Calculated properties

According to r²SCAN, Hf2GeN (space group P63/mmc) has a computed E_gap with SO coupling of 0.00 eV.

According to r²SCAN, Ca2Cu6Sb5 (space group I4/mmm) has a computed E_gap with SO coupling of 0.00 eV.

At the r²SCAN level, TiPtAuAl (space group F-43m) shows a computed E_gap with SO coupling of 0.00 eV.

According to r²SCAN, Eu3CmV4O16 (space group C222) has a computed E_gap with SO coupling of 0.00 eV.

At the r²SCAN level, LaNiRhSbP (space group P4/nmm) shows a computed E_gap with SO coupling of 0.00 eV.

At the r²SCAN level, Y2Au12Si7 (space group P-3) shows a computed E_gap with SO coupling of 0.00 eV.

According to r²SCAN, PtGaSi (space group F-43m) has a computed E_gap with SO coupling of 0.00 eV.

According to r²SCAN, La2Pd2Pb (space group P4/mbm) has a computed E_gap with SO coupling of 0.00 eV.

According to r²SCAN, Ag3Sc3SnSe8 (space group R-3m) has a computed E_gap with SO coupling of 0.00 eV.

At the HSE level, Mg4Au5Bi (space group P4/mmm) shows a computed E_gap with SO coupling of 0.00 eV.

According to r²SCAN, SrSnSi (space group C2/m) has a computed E_gap with SO coupling of 0.00 eV.

At the r²SCAN level, Zr4RuBi2 (space group I4/mcm) shows a computed E_gap with SO coupling of 0.00 eV.

According to r²SCAN, Y2CoIr3Si4 (space group P-4m2) has a computed E_gap with SO coupling of 0.00 eV.

According to HSE, Bi5CoFe4O15 (space group P1) has a computed E_gap with SO coupling of 2.96 eV.

According to r²SCAN+rVV10, Sr3Pt4Sb4 (space group Immm) has a computed E_gap with SO coupling of 0.00 eV.

According to r²SCAN, Hf2Zr4Al3N3 (space group C2/c) has a computed E_gap with SO coupling of 0.00 eV.